Calculated properties

compound	symmetry	functional	remark	heat of formation [eV per atom]	expt.
GaAl3N4	Cc	WC	doubtful: it includes the strain energy of another functional's geometry	-1.42	-
Sr$_{2}$PbTiO$_{6}$	Amm2	DFT (PBE)	-	-2.34	-
In2Ga4ScAlSe12	P1, No. 1	DFT (PBEsol)	-	-0.63	-
NbVS$_{4}$	P-6m2	PBE+D3(BJ)	-	-1.06	-
Ga$_{2}$NP	P3m1	DFT (PBE)	-	-0.19	-
NbMoN$_{2}$	P-3m1	MACE-MPA-0 (machine-learned potential)	-	-0.67	-
KCu$_{7}$O$_{4}$	C2/m	DFT (PBE)	-	-0.48	-
Cr$_{3}$MoO$_{12}$	P4mm	DFT (PBE)	-	-1.51	-
FeNi	R-3m	DFT (PBE)	-	0.01	-
SiC	P6$_{3}$/mmc	WC	-	0.48	SiC (phase not stated): formation enthalpy = -15 kcal/mol, or -0.325 eV/atom (298 K)
YAlO$_{3}$	Pnma	LAK	doubtful: it includes the strain energy of another functional's geometry	-3.66	formation enthalpy = -1813.4 kJ/mol (perovskite, 298 K)
Zn$_{5}$Ga	R32	DFT (PBE)	-	0.04	-